Calculated properties

| formula | space group | functional | result |
|---|---|---|---|
| Li4ThGe2 | P42/mnm, tetragonal | r²SCAN, harmonic | highest phonon at Γ without the LO shift by r2SCAN 439 cm⁻¹; lowest optical phonon at Γ (negative if imaginary) by r2SCAN 62 cm⁻¹; top of the phonon spectrum by r2SCAN 445 cm⁻¹; lowest phonon among the waves that double the cell (negative if imaginary) by r2SCAN 25 cm⁻¹ |
| MgTi5O11 | Pnma, orthorhombic | r²SCAN, harmonic | highest phonon at Γ without the LO shift by r2SCAN 933 cm⁻¹; most imaginary phonon (negative, or 0 if there is none) by r2SCAN -86 cm⁻¹; lowest optical phonon at Γ (negative if imaginary) by r2SCAN -74 cm⁻¹; top of the phonon spectrum by r2SCAN 937 cm⁻¹; lowest frequency by r2SCAN among the waves that double the primitive cell (negative if imaginary) -85.8 cm⁻¹ |
| V3Sn | Cmcm | r²SCAN, harmonic | highest phonon at Γ without the LO shift by r2SCAN 279 cm⁻¹; most imaginary phonon (negative, or 0 if there is none) by r2SCAN -246 cm⁻¹; lowest optical phonon at Γ (negative if imaginary) by r2SCAN -103 cm⁻¹; top of the phonon spectrum by r2SCAN 284 cm⁻¹; lowest phonon among the waves that double the cell (negative if imaginary) by r2SCAN -246 cm⁻¹ |
| Pt8Si2B | C2/m, monoclinic | r²SCAN, harmonic | highest phonon at Γ without the LO shift by r2SCAN 491 cm⁻¹; most imaginary phonon (negative, or 0 if there is none) by r2SCAN -63 cm⁻¹; lowest optical phonon at Γ (negative if imaginary) by r2SCAN -42 cm⁻¹; top of the phonon spectrum by r2SCAN 504 cm⁻¹; lowest phonon among the waves that double the cell (negative if imaginary) by r2SCAN -63 cm⁻¹ |
| Ag3GeO4 | P-43n, cubic | r²SCAN, harmonic | highest phonon at Γ without the LO shift by r2SCAN 691 cm⁻¹; most imaginary phonon (negative, or 0 if there is none) by r2SCAN -18 cm⁻¹; lowest optical phonon at Γ (negative if imaginary) by r2SCAN -18 cm⁻¹; top of the phonon spectrum by r2SCAN 697 cm⁻¹; lowest phonon among the waves that double the cell (negative if imaginary) by r2SCAN -14 cm⁻¹ |
| ScMgGa2 | P4/mmm, tetragonal | r²SCAN, harmonic | highest phonon at Γ without the LO shift by r2SCAN 305 cm⁻¹; most imaginary phonon (negative, or 0 if there is none) by r2SCAN -32 cm⁻¹; lowest optical phonon at Γ (negative if imaginary) by r2SCAN 110 cm⁻¹; top of the phonon spectrum by r2SCAN 310 cm⁻¹; lowest phonon among the waves that double the cell (negative if imaginary) by r2SCAN -32 cm⁻¹ |